Calculated properties

Formula; Space group; System; observed; Method; ΔHf [eV/atom]
MoBa15P48; P1, #1; ISPIN = 1; -; r2SCAN+rVV10; -0.74
Zr8N5; P-4m2, #115; -; -; DFT-r2SCAN; -1.53
GaAg4Eu; Cmmm, #65; -; -; DFT-r2SCAN; -0.22
AlLaS3; Pnma, #62; -; -; r2SCAN+rVV10; -1.91
Pt7Na16GeH16F64; C2/m, #12; -; -; DFT-r2SCAN; -2.17
Ni7Co5; P4/mmm, #123; -; -; DFT-r2SCAN; 0.00
SnZrY; I4/mmm, #139; -; -; DFT-PBEsol; -0.66
SnSrNa2Se4; I-42m, #121; -; -; HSE06+D3; -1.25
Ga3AuK; I4mm, #107; -; -; r2SCAN+rVV10; -0.24
stannite CuZn2GaSe4; I-42m; -; -; DFT-r2SCAN; -0.71
zinc-blende LiF; F-43m; -; LiF (Fm-3m): formation enthalpy = -616.93 kJ/mol (298 K); DFT-r2SCAN; -3.13
Mg6SrSi2; C2/m, #12; -; -; DFT-r2SCAN; -0.13
ordered AlAs0.5P0.5; P-4m2, #115; -; -; DFT-HSE06; -0.67
HgTb6Se4; Cmcm, #63; -; -; r2SCAN+rVV10; -1.64
Ga2SeS; P-3m1; -; -; r2SCAN+D4; -0.72
Fe12SiB5; Immm, #71; -; -; DFT-r2SCAN; -0.15
Ga5ZnIr6; Immm, #71; -; -; DFT-r2SCAN; -0.45
NbCoSr4O8; Cmmm, #65; -; -; DFT-r2SCAN; -2.85
Zn11Zr; I41/amd, #141; -; -; DFT-r2SCAN; -0.12
Cd3SiO5 (cadmium oxyorthosilicate); P4/nmm, #129; -; -; r2SCAN+rVV10; -1.93
thortveitite-type Cd2As2O7; C2/m; -; -; r2SCAN+rVV10; -1.45
Cu2CaGe2; I4/mmm, #139; -; -; DFT-r2SCAN; -0.41
TmAgPb; P-62m; -; -; DFT-r2SCAN; -0.44
Nb3Sr2Li2O10; I4/mmm, #139; -; -; DFT-r2SCAN; -2.99